tetragonal Hf5Nb7TeS5 (space group P4mm)
functional: r2SCAN meta-GGA
modulus of rigidity (G): 57.2 GPa
Young's modulus: 143 GPa

tetragonal YPdPt4Al2 (space group I4/mmm)
functional: r2SCAN meta-GGA
modulus of rigidity (G): 76 GPa
Young's modulus: 200 GPa

Mn2NiGe2 (space group P-6m2)
functional: r2SCAN meta-GGA
modulus of rigidity (G): 69 GPa
Young's modulus: 171 GPa

ZrFeP (space group P-62m)
functional: r2SCAN meta-GGA
modulus of rigidity (G): 100 GPa
Young's modulus: 251 GPa

RbSrSi2NH6F22 (space group P1)
functional: r2SCAN meta-GGA
modulus of rigidity (G): 5 GPa
Young's modulus: 13 GPa

BiZn2Mn2AlTe4 (space group R3m)
functional: r²SCAN+rVV10
modulus of rigidity (G): 18 GPa
Young's modulus: 48 GPa

orthorhombic SiB2O5 (space group C2221)
functional: r²SCAN+rVV10
modulus of rigidity (G): 24 GPa
Young's modulus: 55 GPa

NaHgAs (space group Fddd)
functional: r²SCAN+rVV10
modulus of rigidity (G): 8 GPa
Young's modulus: 23 GPa

rhombohedral Bi2Sb2Se3 (space group R-3m)
functional: r²SCAN+D4
modulus of rigidity (G): 16 GPa
Young's modulus: 40 GPa

B1 strontium monotelluride
functional: r²SCAN+rVV10
modulus of rigidity (G): 23 GPa
Young's modulus: 58 GPa

Fe9Ga7 (space group Cmmm)
functional: r2SCAN meta-GGA
modulus of rigidity (G): 58 GPa
Young's modulus: 153 GPa

monoclinic Li2Mn2GaTe5 (space group P21)
functional: r2SCAN meta-GGA
modulus of rigidity (G): 7 GPa
Young's modulus: 19 GPa

tetradymite (Bi2Te2S) (space group R-3m)
functional: r²SCAN+D4
modulus of rigidity (G): 17 GPa
Young's modulus: 42 GPa

cubic Y2MgO4 (space group Fd-3m)
functional: r2SCAN meta-GGA
modulus of rigidity (G): 67 GPa
Young's modulus: 170 GPa

hexagonal Mn3RhH (space group P63/mmc)
functional: r2SCAN meta-GGA
modulus of rigidity (G): 58 GPa
Young's modulus: 149 GPa

monoclinic Nd2AlMoO6 (space group P21/c)
functional: r2SCAN meta-GGA
modulus of rigidity (G): 82 GPa
Young's modulus: 216 GPa

hexagonal MnTiN2 (space group P63mc)
functional: r2SCAN meta-GGA
modulus of rigidity (G): 74 GPa
Young's modulus: 197 GPa

rhombohedral InWN3 (space group R-3m)
functional: r2SCAN meta-GGA
modulus of rigidity (G): 30 GPa
Young's modulus: 82 GPa

MnIr8 (space group I4/mmm)
functional: r2SCAN meta-GGA
modulus of rigidity (G): 211 GPa
Young's modulus: 522 GPa

Ca2YFe6As6 (space group I4/mmm)
functional: r2SCAN meta-GGA
modulus of rigidity (G): 24 GPa
Young's modulus: 66 GPa

triclinic Mg4BeSi5F30 (space group P1)
functional: r2SCAN meta-GGA
modulus of rigidity (G): 40 GPa
Young's modulus: 81 GPa

monoclinic Cd3SeS2 (space group Cc)
functional: r²SCAN+rVV10
modulus of rigidity (G): 16 GPa
Young's modulus: 43 GPa

monoclinic CdZn2TeSe2 (space group Cc)
functional: r²SCAN+rVV10
modulus of rigidity (G): 22 GPa
Young's modulus: 58 GPa

β-molybdenum monoboride (space group Cmcm)
functional: r2SCAN meta-GGA
modulus of rigidity (G): 207 GPa
Young's modulus: 513 GPa
lab value: MoB (α, I41/amd): Young's modulus 345 GPa (298 K)

tetragonal potassium diiodoargentate(I) (KAgI2) (space group P-421m)
functional: r²SCAN+rVV10
modulus of rigidity (G): 2.9 GPa
Young's modulus: 8.2 GPa

MnFeF5 (space group C2/c)
functional: r²SCAN+U
modulus of rigidity (G): 32 GPa
Young's modulus: 79 GPa

rhombohedral FeIr (space group R-3m)
functional: r2SCAN meta-GGA
modulus of rigidity (G): 135 GPa
Young's modulus: 344 GPa

tetragonal K4MoO4 (space group P-421c)
functional: r2SCAN meta-GGA
modulus of rigidity (G): 19 GPa
Young's modulus: 50 GPa

SrAlSi5O2N7 (space group P1)
functional: r²SCAN+rVV10
modulus of rigidity (G): 74 GPa
Young's modulus: 191 GPa

cubic NbBe12 (space group Fm-3c)
functional: r2SCAN meta-GGA
modulus of rigidity (G): 105 GPa
Young's modulus: 248 GPa
lab value: NbBe12 (D2b, I4/mmm): shear modulus 85.8 GPa (highly anisotropic compound), Young's modulus 220 GPa (highly anisotropic compound)

orthorhombic LiNi2Fe3O4(BO3)2 (space group Pbam)
functional: r²SCAN+U
modulus of rigidity (G): 74 GPa
Young's modulus: 192 GPa

ScSn2 (space group I41/amd)
functional: r2SCAN meta-GGA
modulus of rigidity (G): 39 GPa
Young's modulus: 97 GPa